Computed values

We ran HSE06//r2SCAN+rVV10 on fully dehydroxylated, siloxane-bridged α-quartz SiO2(0001) following uptake of 2.8 HBr/nm² on the clean surface (A = 1.44 nm² per surface cell) (remark: a rebuilt layer, which a real surface needn't reach) and found that its LUMO level of the upper half of the slab relative to vacuum is -1.71 eV.